Computed values

Task: estimate the HSE06 result for a Ga vacancy near the HfO2/GaAs(110) interface (at 1.1 Å into GaAs off interface 2, the GaAs (110) lower face bordering HfO2, with bonds to 3 As and 1 O) (remark: one site in one model; the defect moves or rebonds away from this site; this method missed its lab check).
Answer: one third of the trace of the 75As hyperfine tensor A, atom with the most spin, charge state 0 228.0 MHz